DFT results

* 4H-SiC, Ti–vacancy complex (Ti_Si–V_C), 4H polytype, charge +2, on the C site with 4 Si at 1.88 to 1.90 Å and the Si site with 4 C at 1.88 to 1.89 Å, atom: Si with 3 C at 1.84 to 1.86 Å, 2.0 Å from the defect: r2SCAN (remark: the vacancy's electrons may be shared out unevenly) ground-state q_Bader(Si) 2.14 e, Δq_Bader(Si) relative to the pristine bulk -0.59 e
* bare, unpassivated (111) Cu2O, Si atom (in C3H9Si; bonded to 3 C, and to O of the surface) of reacted SiHMe3 (split into C3H9Si (on O) and OH (with O from the slab, with no bond to the surface)), θ = 0.81 nm⁻²: r²SCAN on r²SCAN+rVV10 geometries (remark: another termination may be more stable; the surface is metastable, as it has a lower form; includes a rearrangement of the slab; other products may be lower) ground-state partial charge on Si from Bader analysis 2.89 e, q_Bader(Si) with the core hole (hole charge included) 2.17 e, screening electrons gained by the adsorbate with the core hole (Bader count, which overstates charge transfer) 0.23
* β-Si3N4(10-10) with 4.5 NH2 and 4.5 NH per nm², surface Si atom (bonded to 3 N, and to O of the adsorbate; 1.3 Å below the adsorbate-free surface's top heavy atom) beside adsorbed atomic O, coverage 0.76 per nm²: r²SCAN on r²SCAN+rVV10 geometries (remark: at best metastable, as a reacted form is lower; a bond of the surface opens) ground-state partial charge on Si from Bader analysis 3.10 e, q_Bader(Si) with the core hole (hole charge included) 3.12 e
* Ni2Al3 (P-3m1), Si diffusion via vacancies, substitutional on the Al site, paired with V_Al: r2SCAN net atomic charge of Si from Bader analysis, lowest-energy state -0.18 e, m_Si, lowest-energy state 0 Bohr magnetons, ground-state relaxation volume -8.3 Å^3, minimum Si-Ni distance in the ground state 2.36 Å, minimum Si-Al distance in the ground state 2.71 Å
* clean NiSi(010) surface (indexed in Pnma with b as the shortest axis), surface Si atom (bonded to 4 Ni and Si, and to Sn of the adsorbate; 0.1 Å above the adsorbate-free surface's top heavy atom) beside intact adsorbed Sn(NMe2)4, θ = 0.44 nm⁻²: r²SCAN on r²SCAN+rVV10 geometries (remark: the thin slab distorts; the surface is metastable, as it has a lower form; at best metastable, as a reacted form is lower) ground-state partial charge on Si from Bader analysis 0.16 e, q_Bader(Si) with the core hole (hole charge included) -0.57 e
* silicon (100) surface in the 2×1 reconstruction with one fluorine atom bonded to each dimer atom, surface Si atom (bonded to 3 Si, and to I of the adsorbate; 1.5 Å below the adsorbate-free surface's top heavy atom) beside reacted SiH2I2 (split into FH2ISi (with F from the slab, with no bond to the surface) and I (on Si)), θ = 0.85 nm⁻²: r²SCAN on r²SCAN+rVV10 geometries (remark: other products may be lower) ground-state partial charge on Si from Bader analysis 0.47 e, q_Bader(Si) with the core hole (hole charge included) -0.95 e